First-principles data

At the r2SCAN+rVV10 with HSE06 band edges level, trigonal Si₃N₄ (101̄0) deposited on rhombohedral Bi₂Te₃ (0001) shows a valence offset (film less substrate) of -1.59 eV and a conduction offset (film less substrate) of 4.29 eV.

At the r2SCAN+rVV10 with HSE06 band edges level, P4/nmm LaSF(101) on P63/m LaBr3(10-11), fit 2 shows a valence offset (film less substrate) of 0.663 eV and a conduction offset (film less substrate) of -1.39 eV.

At the r2SCAN+rVV10 with HSE06 band edges level, orthorhombic FeP₂ (010) deposited on rhombohedral CuInO₂ (112̄0) shows a valence offset (film less substrate) of 0.0321 eV and a conduction offset (film less substrate) of -0.0404 eV.

According to r2SCAN+rVV10 with HSE06 band edges, rhombohedral NaInS₂ (101̄4) deposited on orthorhombic CoAsS (010) has a valence offset (film less substrate) of -0.820 eV and a conduction offset (film less substrate) of 0.200 eV.

According to r2SCAN+rVV10 with HSE06 band edges, cubic Mg₂Sn (110) deposited on trigonal SiO₂ (101̄1), coincidence cell 3 has a valence offset (film less substrate) of 5.22 eV and a conduction offset (film less substrate) of -2.61 eV.

According to r2SCAN+rVV10 with HSE06 band edges, P-31m SrSb2O6(10-11) on P42/mnm TiO2(101), fit 2 has a valence offset (film less substrate) of -1.34 eV and a conduction offset (film less substrate) of 0.136 eV.

At the r2SCAN+rVV10 with HSE06 band edges level, P3121 Te(10-10) on C2/c SrSiO3(10-1) shows a valence offset (film less substrate) of 3.68 eV and a conduction offset (film less substrate) of -2.36 eV.

At the r2SCAN+rVV10 with HSE06 band edges level, cubic BAs (111)B deposited on zircon-type HfSiO₄ (100) shows a valence offset (film less substrate) of 5.08 eV and a conduction offset (film less substrate) of -0.459 eV.

According to r2SCAN+rVV10 with HSE06 band edges, cubic PbTiO₃ (110) deposited on cubic BaSnO₃ (100), coincidence cell 4 has a valence offset (film less substrate) of 0.759 eV and a conduction offset (film less substrate) of 0.882 eV.

At the r2SCAN+rVV10 with HSE06 band edges level, TiO₂ (112) [I4₁/amd] deposited on cubic GaAs (110) shows a valence offset (film less substrate) of -3.42 eV and a conduction offset (film less substrate) of -1.13 eV.

According to r2SCAN+rVV10 with HSE06 band edges, C2/c MgGeO3(110) on Fm-3m SrO(100) has a valence offset (film less substrate) of -1.69 eV and a conduction offset (film less substrate) of -1.88 eV.

At the r2SCAN+rVV10 with HSE06 band edges level, monoclinic ZrSe₃ (001) deposited on orthorhombic GeS (001) shows a valence offset (film less substrate) of -0.601 eV and a conduction offset (film less substrate) of -1.34 eV.

At the r2SCAN+rVV10 with HSE06 band edges level, rhombohedral KLaTe₂ (112̄0) deposited on rhombohedral Bi₂Te₃ (0001) shows a valence offset (film less substrate) of 0.343 eV and a conduction offset (film less substrate) of 2.04 eV.

At the r2SCAN+rVV10 with HSE06 band edges level, InSe (0001) [P6̄m2] deposited on tetragonal BaTiO₃ (100), coincidence cell 2 shows a valence offset (film less substrate) of 1.70 eV and a conduction offset (film less substrate) of -0.486 eV.

At the r2SCAN+rVV10 with HSE06 band edges level, P63/mmc AgCoO2(10-10) on P-4m2 InGaAs2(100) [zincblende (110)] shows a valence offset (film less substrate) of -1.25 eV and a conduction offset (film less substrate) of 0.985 eV.

According to r2SCAN+rVV10 with HSE06 band edges, fluorite ThO₂ (111) deposited on fluorite CaF₂ (111) has a valence offset (film less substrate) of 2.60 eV and a conduction offset (film less substrate) of -0.861 eV.